Computed values

r2SCAN meta-GGA predicts that a fluorine-for-oxygen substitution next to a hafnium-for-silicon substitution in alpha-quartz SiO2 (space group No. 154) (charge -1) (remark: such values missed their lab check) has a Si 2p initial-state CLS (binding-energy scale, perfect-crystal reference) of one atom at a distance of 3.9 Å from the defect centre of -0.68 eV and a Si 2p initial-state CLS (binding-energy scale, perfect-crystal reference) of one atom at a distance of 4.1 Å from the defect centre of -1.15 eV.

RPBE//rev-vdW-DF2 gives the reaction Al(EtCp)* → Al* + (EtCp)* on Al-terminated RuAl(100) (remark: this method puts whole depositions too far uphill) a reaction energy for separately adsorbed reactants and products of -0.23 eV.

r2SCAN meta-GGA gives Cd-substituted polar orthorhombic Hf0.5Zr0.5O2 with Cd on 9.38% of cation sites and 4.69% of the O sites vacant to compensate it (stress-free, one quasi-random Zr15Hf14Cd3O61 cell) (remark: the polar phase is strongly distorted; a more distorted form of the stress-free polar phase is lower; linear only in small fields) an average low-frequency dielectric constant at constant strain of 31.0, an εaa(0) at fixed strain, a being the long axis of 23.4, an ε22(0), electronic plus ionic, at fixed strain of 30.7 and a static dielectric constant along the polar c axis at fixed strain of 38.8.

r2SCAN ΔSCF on r2SCAN+rVV10 geometries gives a C atom (bonded to 3 H and N; one of 2 alike) of intact adsorbed HNMe2 on bare NiAl(110) surface (coverage 1.08 per nm²) (remark: its lab check passed, but had no case like this; the hole is probably overscreened in this small cell) a BE(C 1s) relative to the Fermi edge with single-line experimental calibration of 286.08 eV.

RPBE//rev-vdW-DF2 gives an atom of bromine bound to the Si termination of TiSi(210) (axes chosen so that b < c < a) (remark: the same calculation in rev-vdW-DF2 missed its lab check on binding energies) an adsorption free energy in the harmonic approximation at 200 °C and 10 Pa of -1.80 eV, an adsorption free energy in the harmonic approximation at 300 °C and 10 Pa of -1.60 eV and an adsorption free energy in the harmonic approximation at 400 °C and 10 Pa of -1.40 eV.

a collision-limit estimate on PBE0-D3(BJ) predicts that the gas-phase reaction CrCp2 → CrCp + Cp (remark: not checked against measurements; a ground state's spin is unsure) has a log10(k∞,max/s⁻¹) at 200 °C of -19.7, a log10(k∞,max/s⁻¹) at 300 °C of -12.7 and a log10(k∞,max/s⁻¹) at 400 °C of -7.8.

rev-vdW-DF2 gives Zn(Me-amd)(C2H5) adsorbed on Ni(111) (Me-amd: N,N'-dimethylacetamidinate) (remark: some starts fell apart, so it may be short-lived) a d_max(C-N) within the adsorbate of 1.48 angstrom.

ωB97M-V//ωB97X-D3(BJ) gives the reaction SbOF3(g) + e⁻ → SbOF2⁺(g) + F(g) + 2e⁻ (remark: not checked against measurements; unsure, as CCSD(T) disagrees; a ground state's spin is unsure) a thermodynamic threshold energy at 0 K of 14.67 eV.

ωB97X-D3(BJ) predicts that gaseous InMe(nBu)⁻ (singlet, anion of: butyl(methyl)indium) has a shortest centre–ligand In–C bond distance of 2.292 angstrom, a maximum In–C distance (central atom to ligand) of 2.298 angstrom and a bond angle ∠(C–In–C) of 94 degrees.

r2SCAN meta-GGA predicts that an O atom (bonded to 2 In, 1 Ga and 1 Zn; 3.47 Å from the defect) at an O vacancy holding one H (charge -1; as H on metal; the missing O was bonded to 2 In and 1 Ga; nearest metals Ga at 1.9 Å, In at 2.0 Å, In at 2.2 Å, Zn at 3.3 Å and Zn at 3.4 Å) in a-InGaZnO4 (low density, 4.75 g/cc) (remark: such values missed their lab check; a learned potential made the glass; the structure isn't a minimum in HSE06; metals trap two of the electrons, and in HSE06 such forms are almost never as stable as charge +1) has a ¹⁷O quadrupole coupling constant (C_Q) of -3.60 MHz and an asymmetry ηQ of the quadrupole coupling tensor of 0.89.

ωB97M-V/SMD//B3LYP-D4 with no outer waters predicts that [Zn(H2PO2)(H2O)5]+ (solvent: water) (octahedral, singlet, ligand bound by 1 O; ligand, in any protonation state: hypophosphite) has a Zn–O(ligand) WBI of 0.15, a min. Zn–O(aqua) Wiberg bond order (WBO) of 0.10 and a max Wiberg BO for Zn–aqua bonds of 0.12.

r2SCAN with HSE06 band edges predicts that a nickel-for-lanthanum substitution in A-La2O3 (remark: less sure for a partly filled d or f shell; r2SCAN misplaces the host's 4f levels; the host's gap may be too narrow; this method missed its lab check) has a (+2/0) thermodynamic transition level above the valence band edge of 1.21 eV, a (+2/0) thermodynamic transition level below the conduction band edge of 4.08 eV, a (0/-1) thermodynamic transition level above the valence band edge of 1.90 eV, a (0/-1) thermodynamic transition level below the conduction band edge of 3.39 eV, a (-1/-2) thermodynamic transition level above the valence band edge of 3.38 eV and a (-1/-2) thermodynamic transition level below the conduction band edge of 1.90 eV.

r2SCAN+rVV10 predicts that an orthorhombic (Pca2_1) ZrO2(001) ferroelectric capacitor with Hf-terminated HfN(111) electrodes at zero bias (8 cation planes thick, rock-salt HfN strained to fit the film, abrupt single-domain model, polarization counted from cubic fluorite) (remark: not checked against measurements; a band edge is near the Fermi level in r2SCAN+rVV10, so carriers may spill into the film) has a zero-field OOP polarization of the mid-film geometry (ref. cubic fluorite) of 43.6 μC/cm2 and an electric flux density D at mid-thickness of the film of 41.6 μC/cm2.

CCSD(T)//ωB97X-D3(BJ) gives the loss of Cl⁻ from SiCl3(NSi2H6) on gas-phase electron attachment to leave neutral SiCl2(NSi2H6) (remark: not checked against measurements) a thermodynamic threshold energy at 0 K of 1.26 eV.

rev-vdW-DF2//r2SCAN+rVV10 predicts that the etch step (*Si)2(*SiH)SiH + Br2(g) → (*Si)2SiHBr + *SiHBr (Br2 breaking the Si-Si dimer bond) on Si(100)(2×1)-H, one H atop each dimer atom (1.18 nm² cell) (remark: r2SCAN+rVV10 missed its lab check on barriers; a lower path may exist) has a barrier height measured from the adsorbed state of 0.36 eV, an energy of the TS referenced to the separated reactants of -0.03 eV, an Ea,rev of 2.41 eV and a highest overall barrier between any state and a later state on the energy profile of 0.36 eV.

PBEsol on HSE06 geometries gives an indium-for-zinc substitution next to a zinc vacancy in ZnO (charge 0, spin 1/2, about C1 symmetry, nucleus: O with 4 Zn at 1.96 to 1.98 Å, 3.0 Å from the atom with the most spin) a ¹⁷O isotropic hyperfine coupling constant of -1.37 MHz, a uniaxial hyperfine constant b of the oxygen-17 nucleus (A∥ = a + 2b) of -6.92 MHz, a ¹⁷O nuclear quadrupole coupling e²Qq/h of -0.59 MHz and a Voronoi atomic spin population ρ of 0.041 electrons.